When monoclinic Ga2CuSe3Cl (Cm, no. 8) is calculated with r2SCAN+rVV10, the electron density of states mass is 0.22 m_e, the effective density of conduction states at 300 K is 2.5e+18 per cm³, the distance to the next conduction band is 0.44 eV, the hole mass is 0.79 m_e, the hole density of states mass is 2.2 m_e and the effective density of valence states at 300 K is 8.2e+19 per cm³. We ran r²SCAN on Cs6U5O12(AsO4)4 (P-1) and found that its electron density of states mass is 24 m_e, its effective density of conduction states at 300 K is 3e+21 per cm³, its distance to the next conduction band is 0.00 eV, its hole mass is 49 m_e, its hole density of states mass is 11 m_e and its effective density of valence states at 300 K is 8.8e+20 per cm³. We ran r2SCAN+U on triclinic V12Zn6MgO24 (P1, no. 1) and found that its electron density of states mass is 12 m_e, its effective density of conduction states at 300 K is 1.1e+21 per cm³, its distance to the next conduction band of its spin is 0.07 eV, its hole density of states mass is 16 m_e, its effective density of valence states at 300 K is 1.6e+21 per cm³ and its distance to the next valence band of its spin is 0.00 eV. When Pb3V4O3F19 (Cc) is calculated with r2SCAN+U, the electron density of states mass is 18 m_e, the effective density of conduction states at 300 K is 1.9e+21 per cm³, the distance to the next conduction band of its spin is 0.00 eV, the distance to the conduction bottom of the other spin is 0.24 eV, the hole mass is 26 m_e and the hole density of states mass is 10 m_e. When monoclinic Tm2NdCs3Se6 (C2/m, no. 12) is calculated with r2SCAN+rVV10, the electron density of states mass is 1.2 m_e, the effective density of conduction states at 300 K is 3.2e+19 per cm³, the distance to the next conduction band is 0.50 eV, the hole mass is 0.78 m_e, the hole density of states mass is 1.5 m_e and the effective density of valence states at 300 K is 4.4e+19 per cm³. When rhombohedral PuLi3Cl8 (R-3m, no. 166) is calculated with r2SCAN+rVV10, the electron density of states mass is 21 m_e, the effective density of conduction states at 300 K is 2.3e+21 per cm³, the distance to the next conduction band of its spin is 0.18 eV, the hole mass is 7.2 m_e, the hole density of states mass is 21 m_e and the effective density of valence states at 300 K is 2.4e+21 per cm³. When monoclinic K2S2O5 (P21/m, no. 11) is calculated with r²SCAN, the electron density of states mass is 2.5 m_e, the effective density of conduction states at 300 K is 1e+20 per cm³, the distance to the next conduction band is 0.13 eV, the hole mass is 10 m_e, the hole density of states mass is 8.0 m_e and the effective density of valence states at 300 K is 5.7e+20 per cm³. When triclinic NiCa2Te4O10Cl2 (P-1, no. 2) is calculated with r2SCAN+U, the electron density of states mass is 1.9 m_e, the effective density of conduction states at 300 K is 6.5e+19 per cm³, the distance to the next conduction band of its spin is 0.27 eV, the distance to the conduction bottom of the other spin is 0.20 eV, the hole mass is 5.9 m_e and the hole density of states mass is 5.7 m_e. We ran r2SCAN+rVV10 on orthorhombic HgCaSrAs2 (Cmc21, no. 36) and found that its electron density of states mass is 0.12 m_e, its effective density of conduction states at 300 K is 1e+18 per cm³, its distance to the next conduction band is 0.51 eV, its hole mass is 0.26 m_e, its hole density of states mass is 0.34 m_e and its effective density of valence states at 300 K is 4.9e+18 per cm³. When tetragonal CrSr2F6 (P42/mnm, no. 136) is calculated with r2SCAN+U, the electron density of states mass is 0.73 m_e, the effective density of conduction states at 300 K is 1.6e+19 per cm³, the distance to the next conduction band of its spin is 0.16 eV, the distance to the conduction bottom of the other spin is 0.43 eV, the hole density of states mass is 23 m_e and the effective density of valence states at 300 K is 2.8e+21 per cm³. When monoclinic MoCs3Se3 (C2/m, no. 12) is calculated with r2SCAN+rVV10, the electron density of states mass is 4.3 m_e, the effective density of conduction states at 300 K is 2.2e+20 per cm³, the distance to the next conduction band is 0.00 eV, the hole mass is 2.9 m_e, the hole density of states mass is 4.4 m_e and the effective density of valence states at 300 K is 2.3e+20 per cm³. We ran r2SCAN+U on BaCrSbO6 (P312) and found that its electron density of states mass is 16 m_e, its effective density of conduction states at 300 K is 1.6e+21 per cm³, its distance to the next conduction band of its spin is 0.00 eV, its hole mass is 6.5 m_e, its hole density of states mass is 5.1 m_e and its effective density of valence states at 300 K is 2.9e+20 per cm³. When monoclinic BiAg2CsS3 (P21/c, no. 14) is calculated with r2SCAN+rVV10, the electron density of states mass is 0.43 m_e, the effective density of conduction states at 300 K is 7.1e+18 per cm³, the distance to the next conduction band is 0.61 eV, the hole mass is 1.3 m_e, the hole density of states mass is 3.4 m_e and the effective density of valence states at 300 K is 1.6e+20 per cm³. When Li2CeS3 (C2/m) is calculated with r²SCAN, the electron density of states mass is 29 m_e, the effective density of conduction states at 300 K is 3.8e+21 per cm³, the distance to the next conduction band is 0.00 eV, the hole mass is 2.2 m_e, the hole density of states mass is 9.5 m_e and the effective density of valence states at 300 K is 7.3e+20 per cm³. We ran r²SCAN on orthorhombic Eu2B5O9Br (Pnn2, no. 34) and found that its electron density of states mass is 0.39 m_e, its effective density of conduction states at 300 K is 6e+18 per cm³, its distance to the next conduction band of its spin is 0.36 eV, its distance to the conduction bottom of the other spin is 0.30 eV, its hole density of states mass is 41 m_e and its effective density of valence states at 300 K is 6.5e+21 per cm³. We ran r2SCAN+rVV10 on BaSrPH (Amm2) and found that its electron density of states mass is 0.63 m_e, its effective density of conduction states at 300 K is 1.3e+19 per cm³, its distance to the next conduction band is 1.41 eV, its hole mass is 0.60 m_e, its hole density of states mass is 0.71 m_e and its effective density of valence states at 300 K is 1.5e+19 per cm³. When monoclinic CuS2O8 (C2/m, no. 12) is calculated with r2SCAN+rVV10, the electron density of states mass is 22 m_e, the effective density of conduction states at 300 K is 2.6e+21 per cm³, the distance to the next conduction band of its spin is 0.21 eV, the hole mass is 8.7 m_e, the hole density of states mass is 11 m_e and the effective density of valence states at 300 K is 8.8e+20 per cm³. We ran r2SCAN+U on monoclinic CrBiCaO5 (P21/c, no. 14) and found that its electron density of states mass is 5.2 m_e, its effective density of conduction states at 300 K is 3e+20 per cm³, its distance to the next conduction band of its spin is 0.00 eV, its distance to the conduction bottom of the other spin is 0.90 eV, its hole mass is 10 m_e and its hole density of states mass is 5.6 m_e. We ran r2SCAN+rVV10 on C16H14O2S (P-1) and found that its electron density of states mass is 8.0 m_e, its effective density of conduction states at 300 K is 5.7e+20 per cm³, its distance to the next conduction band is 0.08 eV, its hole mass is 7.0 m_e, its hole density of states mass is 8.7 m_e and its effective density of valence states at 300 K is 6.4e+20 per cm³. We ran r2SCAN+rVV10 on Fr2H2Po (C2/c) and found that its electron density of states mass is 1.8 m_e, its effective density of conduction states at 300 K is 5.9e+19 per cm³, its distance to the next conduction band is 0.59 eV, its hole mass is 2.4 m_e, its hole density of states mass is 8.1 m_e and its effective density of valence states at 300 K is 5.8e+20 per cm³. We ran r2SCAN+rVV10 on monoclinic C5H9BCl3CuNO3 (Cc, no. 9) and found that its electron density of states mass is 19 m_e, its effective density of conduction states at 300 K is 2.1e+21 per cm³, its distance to the next conduction band of its spin is 0.00 eV, its hole mass is 3.5 m_e, its hole density of states mass is 5.1 m_e and its effective density of valence states at 300 K is 2.9e+20 per cm³. We ran r²SCAN on hexagonal AuYO2 (P63/mmc, no. 194) and found that its electron density of states mass is 1.1 m_e, its effective density of conduction states at 300 K is 3e+19 per cm³, its distance to the next conduction band is 0.38 eV, its hole mass is 1.2 m_e, its hole density of states mass is 9.4 m_e and its effective density of valence states at 300 K is 7.2e+20 per cm³. We ran r2SCAN+U on orthorhombic CrPO4 (Pnma, no. 62) and found that its electron density of states mass is 18 m_e, its effective density of conduction states at 300 K is 1.9e+21 per cm³, its distance to the next conduction band of its spin is 0.00 eV, its hole mass is 6.8 m_e, its hole density of states mass is 9.5 m_e and its effective density of valence states at 300 K is 7.3e+20 per cm³. We ran r2SCAN+rVV10 on monoclinic Ba2AsP (Cm, no. 8) and found that its electron density of states mass is 1.1 m_e, its effective density of conduction states at 300 K is 2.8e+19 per cm³, its distance to the next conduction band is 0.43 eV, its hole mass is 0.30 m_e, its hole density of states mass is 0.39 m_e and its effective density of valence states at 300 K is 6.1e+18 per cm³.